Computed values

Within r²SCAN+D3(BJ), AsOF (Cc) (+3% biaxial strain in the (100) plane) is found to have an electron effective mass m* of 0.89 m_e.
the beryllium cadmium mercury sulfide BeCdHgS₃ (Cm) was studied in GLLB-SC, where its electron effective mass m* equals 0.20 m_e.
C₁₀H₆N₄O₄ (Fmmm) was studied in v2-sregTM (remark: doubtful), where its electron effective mass m* equals 1.47 m_e.
Within DFT (LDA), Li₅AsO₅ (C2/m) is found to have an electron effective mass m* of 0.62 m_e.
the strontium gold oxide SrAu₂O₂ (I4₁/amd) was studied in DFT-r2SCAN, where its electron effective mass m* equals 0.16 m_e.
Ta2O5 (C2/m) (+2.4% uniaxial strain along [001]) was studied in mBJ, where its electron effective mass m* equals 0.90 m_e.
Within DFT-PBEsol, SbAs3Te6 (P21/m) (+2.4% biaxial strain in the (001) plane) (remark: doubtful: it relaxed to a cell whose proportions differ from the given one's by over 8%) is found to have an electron effective mass m* of 0.11 m_e.
Cs2NaBiBr6 (Fm-3m) was studied in DFT-PBEsol, where its electron effective mass m* equals 0.41 m_e.
Within r²SCAN+rVV10, ScSb₃Se₄Te₂ (Cm) (-2% uniaxial strain along [010]) is found to have an electron effective mass m* of 0.31 m_e.
Within DFT-PBEsol, the strontium lutetium hafnium oxide SrLu₂HfO₆ (R3̄) (on the lattice of SrLa2HfO6) is found to have an electron effective mass m* of 0.42 m_e.
scheelite-type barium molybdate (+3% uniaxial strain along [100], other dimensions held) was studied in DFT-r2SCAN (remark: doubtful), where its electron effective mass m* equals 2.41 m_e.
ZnAl₄As₄S (R3m) (-1.2% biaxial strain in the (0001) plane) was studied in DFT-PBEsol, where its electron effective mass m* equals 0.33 m_e.
Mg₂BeCd₂HgS₆ (Pm) was studied in SCAN, where its electron effective mass m* equals 0.23 m_e.
Within MGGAC, the strontium lead selenide SrPb₅Se₆ (C2/m) is found to have an electron effective mass m* of 0.22 m_e.
aluminum sulfide (I4₁md) (on the lattice of Al2Se3) was studied in DFT-PBEsol, where its electron effective mass m* equals 0.33 m_e.
Within r²SCAN+D3(BJ), C₈H₄N₂S₂ (P2₁/c) (remark: doubtful) is found to have an electron effective mass m* of 3.68 m_e.
Within DFT-r2SCAN, CS₁₄ (R3̄m) is found to have an electron effective mass m* of 0.69 m_e.
PtS (P42/mmc) was studied in rSCAN, where its electron effective mass m* equals 1.07 m_e.
dibarium trisilicate (C2/m) was studied in DFT-PBEsol, where its electron effective mass m* equals 0.48 m_e.
Within r²SCAN+D3(BJ), arsenic monoselenide (P2₁/c) (+2% uniaxial strain along [010]) is found to have an electron effective mass m* of 0.61 m_e.
Within LAK, hexagonal delafossite YCuO₂ (+1.2% biaxial strain in the (10-10) plane) (remark: doubtful) is found to have an electron effective mass m* of 0.76 m_e.
the cesium iron selenide Cs₂FeSe₂ (Ibam) was studied in DFT-r2SCAN (remark: doubtful), where its electron effective mass m* equals 1.51 m_e.
Within TASK, the rubidium aluminum phosphide RbAlP (C2/m) (-1.6% uniaxial strain along [010]) is found to have an electron effective mass m* of 0.66 m_e.
Within DFT-PBEsol, the barium silver gold oxide Ba₄AgAuO₆ (Cmcm) (at 20 GPa) (remark: doubtful: the result may have an error that comes from the set-up or the analysis) is found to have an electron effective mass m* of 0.61 m_e.
Within WC, BaAg₂SiS₃Se (Cmm2) is found to have an electron effective mass m* of 0.21 m_e.
Cd₂MgSe₂Te (P3m1) was studied in WC, where its electron effective mass m* equals 0.09 m_e.
HfGe₂Si₃N₈ (Cc) was studied in GAM, where its electron effective mass m* equals 0.43 m_e.
Within DFT-r2SCAN, Sr₂SH₂ (I4/mmm) is found to have an electron effective mass m* of 0.50 m_e.
C18H18Cl2N2O2 (P-1) (-3% biaxial strain in the (010) plane) was studied in rVV10 (remark: doubtful), where its electron effective mass m* equals 2.87 m_e.
A sheet of Mo2S2SeTe was studied in HSE12s, where its electron effective mass m* equals 0.49 m_e.
Hf2TiSiO8 (P2/m) (at 6 GPa) was studied in DFT-r2SCAN (remark: doubtful), where its electron effective mass m* equals 1.38 m_e.
the strontium hafnium platinum oxide Sr₂HfPtO₆ (C2/m) was studied in mBJ (remark: doubtful), where its electron effective mass m* equals 0.50 m_e.